We ran PBEsol, with HSE06's band energies on ordered In0.5Ga0.25Al0.25Se (P3m1) (carriers: electrons) and found that its best-axis electron mobility from a full-matrix-element calculation is 580 cm²/Vs, its ab-plane electron mobility μ_e for tetragonal, trigonal or hexagonal symmetry is 580 cm²/Vs, its c-axis electron mobility (tetragonal, trigonal or hexagonal) is 420 cm²/Vs, its weighted electron mobility μ(m*_DOS/m_e)^(3/2) is 38 cm²/Vs, its electron transport lifetime τ_tr is 54 fs and its n-type Seebeck coefficient magnitude predicted by that model for 10¹⁸ carriers/cm³ is 240 μV K⁻¹. We ran PBEsol, with HSE06's band energies on CdAl3As3Se (R3m) (carriers: electrons) and found that its best-axis electron mobility from a full-matrix-element calculation is 790 cm²/Vs, its ab-plane electron mobility μ_e for tetragonal, trigonal or hexagonal symmetry is 790 cm²/Vs, its c-axis electron mobility (tetragonal, trigonal or hexagonal) is 520 cm²/Vs, its weighted electron mobility μ(m*_DOS/m_e)^(3/2) is 85 cm²/Vs, its electron transport lifetime τ_tr is 100 fs and its n-type Seebeck coefficient magnitude predicted by that model for 10¹⁸ carriers/cm³ is 270 μV K⁻¹.